Simulation summary

bare Cu(111) slab, reaction C6H9* + H2O → BuCCH + OH* at a full inhibitor layer of 1-hexyne (bound by BuCCH → C6H9* + ½ H2; 6.1 per nm²), 1.48 nm² cell, gas at 10 Pa by transition-state theory on r2SCAN+rVV10 (remark: this method missed its lab check on layers' densities and losses; includes a rearrangement of the surface) → Arrhenius activation energy of the reaction from the adsorbed state at 250 °C 0.58 eV, log₁₀ of the Arrhenius prefactor for the surface reaction starting from the adsorbed state, in s⁻¹, at 250 °C 10.9, common logarithm of the forward reaction rate coefficient (per second, from the adsorbed state) at 250 °C 5.3
amorphous HfO₂ film surface with an areal OH density of 6.7/nm², bis(cyclopentadienyl)dihydridomolybdenum adsorbed, 1.19 nm² cell by transition-state theory on rev-vdW-DF2//r2SCAN+rVV10 (remark: not checked against measurements; one patch of a glass that a learned potential made) → Arrhenius E_des for intact molecular desorption at 250 °C 0.99 eV, log10(k_des/s⁻¹) for molecular desorption at 150 °C 5.7, log10(k_des/s⁻¹) for molecular desorption at 250 °C 8.0, log10(k_des/s⁻¹) for molecular desorption at 350 °C 9.5, log10(k_des/s⁻¹) for molecular desorption at 450 °C 10.5
bare (100) face of TiN, reaction RuCpEt(CO)2 → Ru(C5H5)Et(CO)* + CO* (RuCpEt(CO)2 = dicarbonyl(cyclopentadienyl)(ethyl)ruthenium), 1.16 nm² cell by r2SCAN+rVV10 (remark: not checked against measurements) → E(adsorbed products) − E(separated reactants), with the surface annealed -1.26 eV
bare Ru(0001), reaction C7H18NSi* + H2O → SiMe3(NEt2) + OH* at a full inhibitor layer of (diethylamino)trimethylsilane (bound by SiMe3(NEt2) → SiC7H18N* + ½ H2; 1.9 per nm²), 1.57 nm² cell by optB88-vdW//r2SCAN+rVV10 (remark: r2SCAN+rVV10 missed its lab check on layers' densities and losses; includes a rearrangement of the surface) → activation energy from the adsorbed state 0.79 eV
amorphous SiO₂ film surface with an areal OH density of 4.1/nm², dicarbonyl(methylcyclopentadienyl)(nitrosyl)molybdenum adsorbed on a full inhibitor layer of (dimethylamino)trimethylsilane (bound by SiMe3(NMe2) + H* → SiC3H9* + C2H7N; 2.8 per nm²), less one molecule per cell,, 1.45 nm² cell by optB88-vdW//r2SCAN+rVV10 (remark: not checked against measurements; one patch of a glass that a learned potential made; the slab has a lower form) → molecular adsorption energy, E(surface + molecule) − E(surface) − E(molecule) -0.95 eV
bare W(110), reaction WOCl4 → WOCl3* + Cl* at a full inhibitor layer of (dimethylamino)trimethylsilane (bound by SiMe3(NMe2) → SiC5H14N* + ½ H2; 2.0 per nm²), less one molecule per cell,, 1.48 nm² cell, gas at 10 Pa by transition-state theory on rev-vdW-DF2//r2SCAN+rVV10 (remark: not checked against measurements; an upper limit; with estimated vibrations) → log10 of the reaction probability per surface collision at 400 °C 0.0
bare Mo(110) slab, reaction C5H14NSi* → CH2* + C4H12NSi* at a full inhibitor layer of (dimethylamino)trimethylsilane (bound by SiMe3(NMe2) → SiC5H14N* + ½ H2; 2.0 per nm²), 1.54 nm² cell by RPBE//r2SCAN+rVV10 (remark: r2SCAN+rVV10 missed its lab check on layers' densities and losses) → activation energy Ea 0.44 eV